DFT results

Task: estimate the r2SCAN meta-GGA result for Al5InPAs5 (Cm).
Answer: lattice constant a 17.59 angstrom, lattice parameter b 4.035 angstrom and cell length c 8.081 angstrom